Formula, Space group, Functional, Bulk modulus B [GPa]
FePdO2, R-3m, r²SCAN+U, 174